Calculated properties

At the DFT-PBE level, 4H-silicon carbide (starting from the P63mc structure) shows an energy relative to the R3m structure of -0.08 meV/atom.